DFT results

Formula	Symmetry	Case	Functional	DOS near EF (about ±0.2 eV) [states/eV per atom]
Zr2Co2Cu	P4/mbm	-	r2SCAN+rVV10	0.982
Ti2Co	I4/mcm	(100) surface plane, thickness t = 5.8 Å	DFT-PBEsol	1.549
Nb8Fe	Fmmm	(010) surface, 4.8 Å film	DFT-r2SCAN	1.051
nickel disulphide	-	thin (100)-oriented layer, thickness: approx. 9 Å	DFT-PBEsol	0.719
Au2SbF8	C2/m	2D form, 1-layer	rev-vdW-DF2	0.057
TaNb8	I4/mmm	(100) surface, 14.7 Å film	DFT-r2SCAN	1.065
WO2	Fm-3m	(111) surface, 14.1 Å film	DFT (LDA)	1.315
Pt3Ag2	-	(0001) film, about 12 Å thick	DFT-r2SCAN	0.518